Calculated properties

When β-sodium metavanadate is calculated with r2SCAN, the electron DOS mass m_de is 10 m0, the effective density of states in the conduction band at 300 K is 8.3e+20 cm⁻³, the energy separation between the two lowest conduction bands is 0.00 eV, the hole mass is 9.0 m0, the DOS effective mass m*_DOS (holes) is 15 m0 and the valence band effective density of states N_v at 300 K is 1.5e+21 cm⁻³.
When Mg3CrN4 (space group Pmn21) is calculated with r2SCAN, the electron DOS mass m_de is 6.5 m0, the effective density of states in the conduction band at 300 K is 4.1e+20 cm⁻³, the energy separation between the two lowest conduction bands is 0.00 eV, the hole mass is 1.8 m0, the DOS effective mass m*_DOS (holes) is 2.7 m0 and the valence band effective density of states N_v at 300 K is 1.1e+20 cm⁻³.
When CaCd2Sb2 (space group P-3m1) is calculated with r2SCAN+rVV10, the electron DOS mass m_de is 0.37 m0, the effective density of states in the conduction band at 300 K is 5.6e+18 cm⁻³, the energy separation between the two lowest conduction bands is 0.60 eV, the hole mass is 0.29 m0, the DOS effective mass m*_DOS (holes) is 0.56 m0 and the valence band effective density of states N_v at 300 K is 1.1e+19 cm⁻³.
We ran r2SCAN+rVV10 on C13H9ClN2O4 (space group P-1) and found that its electron DOS mass m_de is 9.0 m0, its effective density of states in the conduction band at 300 K is 6.8e+20 cm⁻³, its energy separation between the two lowest conduction bands is 0.04 eV, its hole mass is 24 m0, its DOS effective mass m*_DOS (holes) is 11 m0 and its valence band effective density of states N_v at 300 K is 9.6e+20 cm⁻³.